Formula & Symmetry & System & Functional & Remark & Result \\
\hline
Bi2Te2Se & R-3m & sheet, 1 layer & DFT (LDA) & - & E_vac − E_VBM 5.59 eV \\
CuHf2Sb3 & P-4m2, no. 115 & neutral hafnium-site vacancy, 24-atom cell & DFT (PBE) & - & average outward breathing displacement of the defect's nearest neighbours -0.018 Å; max. displacement of host atoms 0.234 Å \\
zirconium germanate & I-4m2, no. 119 & (100) surface, 7.7 Å film & DFT (r2SCAN) & - & conduction band minimum below the vacuum level 3.78 eV \\
AlAsGaP & Pmm2, no. 25 & - & DFT (PBEsol) & - & computed largest energy gap near the Fermi level 1.119 eV; computed energy gap between occupied and unoccupied states 1.119 eV \\
InSSbTe2 & R3m, no. 160 & phosphorus substituting for tellurium (6-fold site), 1 in 14 & DFT (LDA) & - & computed largest energy gap near the Fermi level 0.213 eV; computed energy gap between occupied and unoccupied states 0.000 eV \\
half-Heusler CoSbZr & F-43m, no. 216 & (110) surface, 10.8 Å film & DFT (PBEsol) & doubtful: it includes the strain energy of another functional's geometry & surface energy per unit area 1.97 J m-2 \\
CuGaOS & P3m1, no. 156 & (11-20) surface, 3.5 Å film & DFT (PBEsol) & - & E_vac − E_VBM 5.49 eV \\
orthorhombic iridium monosilicide & - & (001) surface, 6.3 Å film & DFT (PBEsol) & - & surface energy per unit area 2.42 J m-2 \\